First-principles data

Q: What does r²SCAN give for tetragonal ScIrH (space group P4/mmm, #123)?
A: The formation energy is -0.78 eV/atom.

Task: estimate the HSEsol result for hexagonal GaBS₃ (space group P6₁, #169).
Answer: formation energy -0.60 eV/atom

Q: What does GGA-PBE give for tetragonal Rb₂Gd₂Ti₃O₁₀ (space group I4/mmm, #139)?
A: The formation energy is -2.92 eV/atom.

Q: What does r²SCAN give for orthorhombic Hf₂ZnSb₂ (space group Immm, #71)?
A: The formation energy is -0.35 eV/atom.

Task: estimate the r²SCAN result for monoclinic ThTiGeO₆ (space group Cm, #8).
Answer: formation energy -3.08 eV/atom

Task: estimate the HSEsol result for rhombohedral NaTlSe₂ (space group R-3m, #166).
Answer: formation energy -0.60 eV/atom

Q: What does r²SCAN give for monoclinic Cs₃Au₂N₃ (space group C2/m, #12)?
A: The formation energy is -0.27 eV/atom.

Task: estimate the r²SCAN result for NiRhZnGa (space group I-4m2).
Answer: formation energy -0.49 eV/atom

Task: estimate the GGA-PBE result for LaSc3O6 (space group P63/m).
Answer: formation energy -3.45 eV/atom

Q: What does r²SCAN give for monoclinic Lu₃GaO₆ (space group P2₁/c, #14)?
A: The formation energy is -3.34 eV/atom.

Task: estimate the HSE result for orthorhombic LaAuO₃ (space group Ama2, #40).
Answer: formation energy -1.91 eV/atom

Task: estimate the r²SCAN result for monoclinic NaLi₂N₃ (space group P2/m, #10).
Answer: formation energy -0.27 eV/atom

Task: estimate the r²SCAN result for trigonal Rb₃LiSb₄O₁₂ (space group P3, #143).
Answer: formation energy -1.75 eV/atom

Q: What does r²SCAN give for monoclinic RbTlPbO₂ (space group P2₁/c, #14)?
A: The formation energy is -1.14 eV/atom.

Task: estimate the r²SCAN result for tetragonal CaBeGe (space group P4/nmm, #129).
Answer: formation energy -0.45 eV/atom

Task: estimate the r²SCAN result for monoclinic NaBaCoFeO₄ (space group Pc, #7).
Answer: formation energy -1.85 eV/atom

Q: What does GGA-PBE give for monoclinic MgCrO₂ (space group P2/c, #13)?
A: The formation energy is -2.00 eV/atom.

Task: estimate the r²SCAN result for tetragonal NaBa₄Bi₃O₁₁ (space group I4mm, #107).
Answer: formation energy -2.04 eV/atom

Task: estimate the r²SCAN result for cubic Rh₂MnPb (space group Fm-3m, #225).
Answer: formation energy -0.28 eV/atom

Q: What does r²SCAN give for trigonal Hf₃Co₂RhAs₃ (space group P3m1, #156)?
A: The formation energy is -0.89 eV/atom.

Q: What does GGA-PBE give for 2H-YCuO2 (space group P63/mmc)?
A: The formation energy is -2.38 eV/atom.

Q: What does r2SCAN+rVV10 give for monoclinic SrPbP₂S₆ (space group P2₁, #4)?
A: The formation energy is -0.95 eV/atom.

Task: estimate the r²SCAN result for cubic HfB₆ (space group Pm-3m, #221).
Answer: formation energy 0.09 eV/atom

Task: estimate the r²SCAN result for hexagonal calcium zinc oxysulfide (space group P6₃mc, #186).
Answer: formation energy -2.10 eV/atom